At the MACE-MPA-0 (machine-learned potential) level, CaB2SnO6 in R-3c, #167 (remark: without LO-TO splitting) shows a highest phonon wavenumber at q = 0 (without LO–TO splitting) of 1187 1/cm.